r2SCAN predicts that trigonal K2TeF6 (P31c, no. 159) has an average K Bader charge of 0.91 e, an average Te Bader charge of 2.74 e and an average F Bader charge of -0.76 e.
r2SCAN gives NbAl10 (Fd-3m) an average Nb Bader charge of -2.05 e and an average Al Bader charge of 0.21 e.
r2SCAN gives SrZn2Al4 (Cmmm) an average Sr Bader charge of 1.33 e, an average Zn Bader charge of -1.07 e and an average Al Bader charge of 0.20 e.
r2SCAN gives ScZr2Co3 (P-3m1) an average Sc Bader charge of 1.47 e, an average Zr Bader charge of 1.35 e and an average Co Bader charge of -1.39 e.
r2SCAN predicts that hexagonal Zr3Pd2ZnAl3 (P-62m, no. 189) has an average Zr Bader charge of 1.48 e, an average Pd Bader charge of -2.13 e, an average Zn Bader charge of -1.73 e and an average Al Bader charge of 0.52 e.
r2SCAN predicts that monoclinic HfTi5C6 (C2/m, no. 12) has an average Hf Bader charge of 2.02 e, an average Ti Bader charge of 1.79 e and an average C Bader charge of -1.83 e.
r2SCAN gives trigonal W2Al (P-3m1, no. 164) an average W Bader charge of -0.70 e and an average Al Bader charge of 1.40 e.
r2SCAN predicts that tetragonal Ruddlesden-Popper Sr3Hf2O7 (I4/mmm, no. 139) has an average Sr Bader charge of 1.62 e, an average Hf Bader charge of 2.67 e and an average O Bader charge of -1.45 e.
r2SCAN gives monoclinic IrPdZn4 (C2/m, no. 12) an average Ir Bader charge of -0.95 e, an average Pd Bader charge of -0.59 e and an average Zn Bader charge of 0.39 e.
r²SCAN+rVV10 predicts that orthorhombic BaLa4S6 (Cmcm, no. 63) has an average Ba Bader charge of 1.49 e, an average La Bader charge of 1.75 e and an average S Bader charge of -1.41 e.
r2SCAN gives AuZnIn2 (Amm2) an average Au Bader charge of -0.97 e, an average Zn Bader charge of 0.02 e and an average In Bader charge of 0.48 e.
r2SCAN predicts that orthorhombic Ni5Si2 (Cccm, no. 66) has an average Ni Bader charge of -0.19 e and an average Si Bader charge of 0.48 e.
r²SCAN+U gives K5NpF9 (Cmc21) an average K Bader charge of 0.89 e, an average Np Bader charge of 2.82 e and an average F Bader charge of -0.81 e.
r2SCAN predicts that Gd2SnH2 (I4/mmm) has an average Gd Bader charge of 1.48 e, an average Sn Bader charge of -1.51 e and an average H Bader charge of -0.72 e.
r²SCAN+U predicts that RbFe(SO4)2 (C2/m) has an average Rb Bader charge of 0.92 e, an average Fe Bader charge of 2.08 e, an average S Bader charge of 4.11 e and an average O Bader charge of -1.40 e.
r2SCAN predicts that trigonal ZnPtF6 (P-31c, no. 163) has an average Zn Bader charge of 1.58 e, an average Pt Bader charge of 2.07 e and an average F Bader charge of -0.61 e.
r2SCAN gives rhombohedral CrTi3(PO4)6 (R3, no. 146) an average Cr Bader charge of 2.36 e, an average Ti Bader charge of 2.49 e, an average P Bader charge of 3.91 e and an average O Bader charge of -1.39 e.
r2SCAN gives cubic V6GaAl (Pm-3, no. 200) an average V Bader charge of 0.28 e, an average Ga Bader charge of -1.21 e and an average Al Bader charge of -0.45 e.
r2SCAN predicts that tetragonal Y5Ru4Sn (P4/mmm, no. 123) has an average Y Bader charge of 1.51 e, an average Ru Bader charge of -1.60 e and an average Sn Bader charge of -1.14 e.
r2SCAN gives tetragonal Nd2Ni2In (P4/mbm, no. 127) an average Nd Bader charge of 1.31 e, an average Ni Bader charge of -0.98 e and an average In Bader charge of -0.66 e.
r²SCAN+U predicts that monoclinic Li2Mn3GaO8 (C2/m, no. 12) has an average Li Bader charge of 0.90 e, an average Mn Bader charge of 1.94 e, an average Ga Bader charge of 1.98 e and an average O Bader charge of -1.20 e.
r2SCAN gives tetragonal SrMg4Cu2 (P42/mnm, no. 136) an average Sr Bader charge of 1.32 e, an average Mg Bader charge of 1.12 e and an average Cu Bader charge of -2.90 e.
r2SCAN predicts that monoclinic Sc6CuAl3 (P21/m, no. 11) has an average Sc Bader charge of 1.24 e, an average Cu Bader charge of -2.20 e and an average Al Bader charge of -1.74 e.
r²SCAN+U gives triclinic Ca2Mo3O8 (P-1, no. 2) an average Ca Bader charge of 1.64 e, an average Mo Bader charge of 2.30 e and an average O Bader charge of -1.27 e.